DFT results

Compound	Symmetry	Method	Result
LaAsTe	Pnma	r²SCAN+rVV10	shortest As–As bond length 2.63 Å; La–As nearest-neighbor distance 3.13 Å; La–Te nearest-neighbor distance 3.24 Å
ZrCuSiP	P4/nmm	r2SCAN meta-GGA	Cu–P nearest-neighbor distance 2.40 Å; shortest Si–Si bond length 2.53 Å; Zr–P nearest-neighbor distance 2.71 Å
FePdPt<sub>2</sub>O<sub>6</sub>	Cmmm	r²SCAN+U	Pd–O nearest-neighbor distance 1.97 Å; Pt–O nearest-neighbor distance 2.01 Å; Fe–O nearest-neighbor distance 2.19 Å
Sr(OH)Br	C2/m	r2SCAN meta-GGA	O–H nearest-neighbor distance 0.96 Å; Sr–O nearest-neighbor distance 2.47 Å; H–Br nearest-neighbor distance 2.94 Å
calcium molybdenum oxide	I4<sub>1</sub>/amd	r2SCAN meta-GGA	Mo–O nearest-neighbor distance 1.77 Å; Ca–O nearest-neighbor distance 2.36 Å
SrBe<sub>2</sub>N<sub>2</sub>	I4/mcm	r2SCAN meta-GGA	Be–N nearest-neighbor distance 1.62 Å; Sr–N nearest-neighbor distance 2.81 Å
Hg2CdTe2Se	Cmc21	r²SCAN+rVV10	Cd–Se nearest-neighbor distance 2.64 Å; Hg–Se nearest-neighbor distance 2.68 Å; Hg–Te nearest-neighbor distance 2.81 Å
AgGa<sub>5</sub>S<sub>8</sub>	P-42m	r2SCAN meta-GGA	Ga–S nearest-neighbor distance 2.25 Å; Ag–S nearest-neighbor distance 2.54 Å
AgBiCr4O14	I4	r2SCAN meta-GGA	Cr–O nearest-neighbor distance 1.59 Å; Bi–O nearest-neighbor distance 2.38 Å; Ag–O nearest-neighbor distance 2.39 Å
hexagonal indium manganite	P6<sub>3</sub>cm	r²SCAN+U	Mn–O nearest-neighbor distance 1.89 Å; In–O nearest-neighbor distance 2.20 Å
Al11O15N	P1	r2SCAN meta-GGA	Al–O nearest-neighbor distance 1.75 Å; Al–N nearest-neighbor distance 1.80 Å
Ge<sub>2</sub>Te<sub>2</sub>Se	Cmc2<sub>1</sub>	r²SCAN+rVV10	Ge–Se nearest-neighbor distance 2.51 Å; Ge–Te nearest-neighbor distance 2.79 Å
ZnGaCrO<sub>4</sub>	Imma	r²SCAN+U	Zn–O nearest-neighbor distance 1.97 Å; Ga–O nearest-neighbor distance 1.99 Å; Cr–O nearest-neighbor distance 2.00 Å
LiNdGeO<sub>4</sub>	Pbcn	r2SCAN meta-GGA	Ge–O nearest-neighbor distance 1.75 Å; Li–O nearest-neighbor distance 1.99 Å; Nd–O nearest-neighbor distance 2.37 Å
KCu<sub>2</sub>Se<sub>2</sub>	I4/mmm	r2SCAN meta-GGA	Cu–Se nearest-neighbor distance 2.45 Å; K–Se nearest-neighbor distance 3.43 Å
TlAlO2	Fd-3m	r2SCAN meta-GGA	Al–O nearest-neighbor distance 1.73 Å; Tl–O nearest-neighbor distance 3.32 Å
manganese(IV) selenite	P2<sub>1</sub>/c	r²SCAN+U	Se–O nearest-neighbor distance 1.71 Å; Mn–O nearest-neighbor distance 1.89 Å
Ag2HgSiSe4	I-42m	r²SCAN+rVV10	Si–Se nearest-neighbor distance 2.29 Å; Ag–Se nearest-neighbor distance 2.62 Å; Hg–Se nearest-neighbor distance 2.70 Å
AgZnGaF6	P-31c	r2SCAN meta-GGA	Ga–F nearest-neighbor distance 1.90 Å; Zn–F nearest-neighbor distance 2.03 Å; Ag–F nearest-neighbor distance 2.47 Å
Ag<sub>2</sub>CrF<sub>8</sub>	P-1	r2SCAN meta-GGA	Cr–F nearest-neighbor distance 1.78 Å; Ag–F nearest-neighbor distance 2.11 Å
MgAs<sub>2</sub>O<sub>6</sub>	P-31m	r2SCAN meta-GGA	As–O nearest-neighbor distance 1.83 Å; Mg–O nearest-neighbor distance 2.14 Å
BeSnAsP	I2<sub>1</sub>2<sub>1</sub>2<sub>1</sub>	r2SCAN meta-GGA	Be–P nearest-neighbor distance 2.20 Å; Be–As nearest-neighbor distance 2.27 Å; Sn–P nearest-neighbor distance 2.54 Å
Cu<sub>2</sub>MgSiSe<sub>3</sub>S	Cm	r2SCAN meta-GGA	Si–S nearest-neighbor distance 2.16 Å; Cu–S nearest-neighbor distance 2.27 Å; Si–Se nearest-neighbor distance 2.29 Å; Mg–S nearest-neighbor distance 2.48 Å
CaRuO<sub>4</sub>	P-1	r2SCAN meta-GGA	Ru–O nearest-neighbor distance 1.76 Å; Ca–O nearest-neighbor distance 2.39 Å